Simulation summary

| Formula | Case | Functional | Remark | Binding energy of 2 H atoms relative to separate interstitials 5.0 Å into amorphous SiO2 (positive if bound), Fermi level at the amorphous InGaZnO4 valence-band edge [eV] | BE (positive if bound) vs. 2 separate interstitial H 5.0 Å into a-SiO2, EF at the a-InGaZnO4 gap centre [eV] |
|---|---|---|---|---|---|
| an O vacancy with added 2 H near the interface of amorphous SiO2 on amorphous InGaZnO4 (model 2) | 5.7 Å into the amorphous SiO2 from interface 2 | DFT (r2SCAN) | one site in one model; includes a wider rearrangement of the stack; the passivant doesn't stay bonded at the defect; an unsure charge correction; its depth differs with its charge; not checked against measurements | -0.52 | -0.52 |